DFT results

| Compound | System | Functional | Remark | Result |
|---|---|---|---|---|
| free-standing rhombohedral (R3) HfO2(111) slab with 5 cation layers | indexed on a 5.1 × 5.1 × 5.1 Å cell, in-plane lattice relaxed, with areas as cut, bare, faces named by its polarization as cut | r2SCAN+rVV10 | not checked against measurements; the film left that phase as it relaxed, and what it became depends on the search | effective coordination number (ECN) in cation layer 1, counting from the positively polarised face 5.7; effective coordination number (ECN) in cation layer 2, counting from the positively polarised face 6.7; effective coordination number (ECN) in cation layer 3, counting from the positively polarised face 6.6; effective coordination number (ECN) in cation layer 4, counting from the positively polarised face 6.7; effective coordination number (ECN) in cation layer 5, counting from the positively polarised face 5.7 |
| free-standing Hf0.5Zr0.5O2 slab (parent phase: polar orthorhombic Pca21, orientation: (010), cation layers: 2) | polar axis c, Hf and Zr in alternate planes, in-plane lattice relaxed, with areas as cut, bare | r2SCAN+rVV10 | not checked against measurements; the film left that phase as it relaxed, and what it became depends on the search | eff. coordination no., cation layer 1 from the surface, avg. of both faces 5.1 |
| a free-standing (001) film of 4 cation layers cut from monoclinic (P21/c) ZrO2 | in-plane lattice relaxed, with areas as cut, bare | r2SCAN+rVV10 | not checked against measurements; the film left that phase as it relaxed, and what it became depends on the search | eff. coordination no., cation layer 1 from the surface, avg. of both faces 5.1; eff. coordination no., cation layer 2 from the surface, avg. of both faces 6.2 |